Computed values

Within r2SCAN+rVV10, TaV2Te6 (C2/m) is found to have an enthalpy of formation of -0.45 eV per atom.
MgPdPt2O6 (Cmmm) was studied in r²SCAN, where its ⟨V_Bader⟩(Mg) equals 5.1 Å³, its ⟨V_Bader⟩(Pd) equals 15.3 Å³, its ⟨V_Bader⟩(Pt) equals 13.1 Å³ and its ⟨V_Bader⟩(O) equals 10.8 Å³.
Ba2MgAu3Ga4 (P-4m2) was studied in r²SCAN, where its Au–Ga nearest-neighbor distance equals 2.66 angstrom, its Mg–Ga nearest-neighbor distance equals 2.74 angstrom and its Ba–Ga nearest-neighbor distance equals 3.52 angstrom.
Zr4N (Pm-3m) was studied in r²SCAN, where its V_zz(N) equals 0.00 ×10²¹ V/m².